Simulation summary

A surface Mo atom (bonded to 10 Mo, and to Cl and Si of the adsorbate; 0.2 Å above the adsorbate-free surface's top heavy atom; one of 2 alike) beside reacted Si(nPr)Cl3 (split into C3H7Si (on Mo) and 3 × Cl (on Mo)) on pristine Mo(110) (0.89 nm⁻² coverage) was studied in r²SCAN on r²SCAN+rVV10 geometries (remark: other products may be lower), where its Bader charge of Mo (ground state) equals 0.27 e and its Bader charge of Mo (with the core hole, counting its charge) equals -0.18 e.